First-principles data

Crystal & System & Theory & Remark & per-cell reduction in infrared intensity I_IR, from peak height as a single-line equivalent [km/mol] \\
\hline
H-terminated Si(110) (one H per surface Si atom) & loss peak (mostly the Si-H stretch of SiH bonded to three Si) in the infrared difference spectrum (after less before, reacting groups only, field normal to the surface, 20 cm-1 line width) of the step Si-H* + SiMe3(NMe2) → Si-SiMe3* + HNMe2, 1.3 nm² supercell & r2SCAN+rVV10 & not checked against measurements; this method's intensities are noisy on Si and Ge, and weak ones by twofold or more; the product may have lower forms & 27 \\